Simulation summary

beta-trisilicon tetranitride, nearest-neighbor Si_N–Al_Si pair, nitrogen site having 3 silicon neighbours, mean distance 1.74 Å, excess of spin-up over spin-down worth 0 μB at charge 0 and 1 μB at charge -1, charge 0 relaxed to a metastable form | r2SCAN + one-dimensional multiphonon theory with HSE06 coupling (remark: one charge is never the lowest (negative U); the pair isn't bound at some charges; other routes probably dominate; depends on where the coupling is taken; such values missed their lab check badly, and real capture can be far faster) | σp (direct multiphonon, 300 K, q = -1): 1.1e-17 cm²
wurtzite aluminium nitride, point defect C_Al, spin-polarized, total moment 1 μB at charge state 0 and 0 μB at charge state -1 | r2SCAN + one-dimensional multiphonon theory with HSE06 coupling (remark: such values missed their lab check badly, and real capture can be far faster) | direct multiphonon electron capture cross-section at room temperature, charge state 0: 4.4e-15 cm²
anatase titanium(IV) oxide (I41/amd), point defect N_O, total spin moment of 2 μB in the +3 charge state and 1 μB in the +2 charge state, with a metastable structure in the +3 charge state | r2SCAN + one-dimensional multiphonon theory with HSE06 coupling (remark: one charge is never the lowest (negative U); a lower electronic state was found; one vibration describes it poorly; the host also self-traps holes; from an extrapolated curve; such values missed their lab check badly, and real capture can be far faster) | σp (direct multiphonon, 300 K, q = +2): 4.4e-19 cm²
wurtzite GaN (P63mc), B on Ga's site next to Li on Ga's site, net spin 1 μB at charge -1 and 0 μB at charge -2 | HSE06 + one-dimensional multiphonon theory (remark: depends on where the coupling is taken; such values missed their lab check badly, and real capture can be far faster) | direct multiphonon electron capture cross-section at room temperature, charge state -1: 3.1e-23 cm² | direct multiphonon electron capture cross-section at 150 K, charge state -1: 4e-24 cm² | direct multiphonon electron capture cross-section at 450 K, charge state -1: 1.4e-22 cm² | direct multiphonon electron capture coefficient at room temperature for the defect in charge state -1: 8.1e-16 cm³/s | local Arrhenius activation energy of the electron-capture cross-section σn at about 300 K, trap charge -1 before capture: 0.09 eV
alpha-Al2O3 (R-3c), Sn on Al's site, net spin 1 μB at charge 0 and 0 μB at charge -1 | r2SCAN + one-dimensional multiphonon theory with HSE06 coupling (remark: one charge is never the lowest (negative U); such values missed their lab check badly, and real capture can be far faster) | direct multiphonon electron capture cross-section at room temperature, charge state 0: 1e-14 cm²
indium gallium zinc oxide (P2/m), nearest-neighbor V_Ga–Sn_Ga pair, cation-ordered structure, total magnetic moment 1 μB for q = -1 and 0 μB for q = -2 | HSE06 + one-dimensional multiphonon theory (remark: one charge is never the lowest (negative U); the carrier changes its orbital on the way; from an extrapolated curve; near or past the s-wave limit, so it only shows fast capture; such values missed their lab check badly, and real capture can be far faster) | σp (direct multiphonon, 300 K, q = -2): 5.9e-14 cm² | σp (direct multiphonon, 150 K, q = -2): 7.1e-14 cm² | σp (direct multiphonon, 450 K, q = -2): 6e-14 cm² | hole capture coefficient Cp at room temperature by direct multiphonon capture, initial charge state -2: 4.8e-07 cm³/s | Ea(σp) near 300 K, q = -2 before capture: 0.00 eV
monoclinic hafnium dioxide (P21/c), nearest-neighbor V_O–V_Hf pair, O site surrounded by 3 Hf atoms averaging 2.08 Å away, m_tot(q = -1) = 1 μB, m_tot(q = -2) = 0 μB | HISS + one-dimensional multiphonon theory with HSE06 coupling (remark: one charge is never the lowest (negative U); the host also self-traps holes; from an extrapolated curve; near or past the s-wave limit, so it only shows fast capture; such values missed their lab check badly, and real capture can be far faster) | σp (direct multiphonon, 300 K, q = -2): 1e-13 cm²